Computed values

cubic yttrium oxide, NSP calculation by vdW-DF-cx => mass per unit volume 5.08 g/cc; vs experiment: Y2O3 (Ia-3): density = 5.01 g/cm³ (298 K)
Al5Au3Y2 [#72] by DFT-r2SCAN => mass per unit volume 7.75 g/cc, energy relative to competing phases 7 meV atom⁻¹, cohesive energy per atom 4.38 eV/atom, density of states at the Fermi level 0.36 per eV per atom
Ta2AlO6 [#136] by DFT-r2SCAN => mass per unit volume 8.36 g/cc, energy relative to competing phases 34 meV atom⁻¹, cohesive energy per atom 7.13 eV/atom
Ti3MnNi12H4 [P4/mmm] by DFT-r2SCAN => mass per unit volume 7.90 g/cc, energy relative to competing phases 54 meV atom⁻¹, cohesive energy per atom 4.39 eV/atom, density of states at the Fermi level 0.30 per eV per atom
Cu2LuLi2Te4 [#164] by optB86b-vdW => mass per unit volume 6.43 g/cc, energy relative to competing phases 28 meV atom⁻¹, density of states at the Fermi level 0.37 per eV per atom
Al4Ti2C5 [#166] by DFT-r2SCAN => mass per unit volume 3.64 g/cc, cohesive energy per atom 6.04 eV/atom, density of states at the Fermi level 0.178 per eV per atom
TiNb2C3 [P-3m1] by DFT-r2SCAN => mass per unit volume 6.85 g/cc, energy relative to competing phases 10 meV atom⁻¹, cohesive energy per atom 7.50 eV/atom, density of states at the Fermi level 0.31 per eV per atom
ThMo2O8 [P-3m1] by DFT-r2SCAN => mass per unit volume 4.87 g/cc, energy relative to competing phases 58 meV atom⁻¹, cohesive energy per atom 6.28 eV/atom; vs experiment: ThMo2O8 (β (orthorhombic, low-temperature), Pbca): density = 5.01 g/cm³
L21 AlNbNi2 by DFT-r2SCAN => mass per unit volume 7.50 g/cc, energy relative to competing phases 23 meV atom⁻¹, cohesive energy per atom 5.27 eV/atom, density of states at the Fermi level 0.55 per eV per atom
Co3ZnTlSb12 [R-3] by DFT-r2SCAN => mass per unit volume 7.89 g/cc, cohesive energy per atom 2.87 eV/atom, density of states at the Fermi level 0.439 per eV per atom
HfZrN2 [R-3m] by DFT-r2SCAN => mass per unit volume 10.44 g/cc, energy relative to competing phases 50 meV atom⁻¹, cohesive energy per atom 7.33 eV/atom, density of states at the Fermi level 0.31 per eV per atom
Mg8Ti2CO9 [R-3m] by DFT-r2SCAN => mass per unit volume 3.92 g/cc, energy relative to competing phases 2 meV atom⁻¹, cohesive energy per atom 5.58 eV/atom, density of states at the Fermi level 0.10 per eV per atom
RuTcSi [#62] by DFT-r2SCAN => mass per unit volume 9.34 g/cc, energy relative to competing phases 66 meV atom⁻¹, cohesive energy per atom 6.13 eV/atom, density of states at the Fermi level 0.92 per eV per atom
Ta2Si2P5 [#160] by r2SCAN+rVV10 => mass per unit volume 5.76 g/cc, energy relative to competing phases 59 meV atom⁻¹, cohesive energy per atom 5.40 eV/atom, density of states at the Fermi level 0.36 per eV per atom
Ru3PaB [#221] by DFT-r2SCAN => mass per unit volume 12.45 g/cc, energy relative to competing phases -18 meV atom⁻¹, cohesive energy per atom 6.92 eV/atom, density of states at the Fermi level 0.33 per eV per atom
Co10Mn13B6 [#225] by DFT-r2SCAN => mass per unit volume 7.38 g/cc, energy relative to competing phases 197 meV atom⁻¹, cohesive energy per atom 4.48 eV/atom, density of states at the Fermi level 0.59 per eV per atom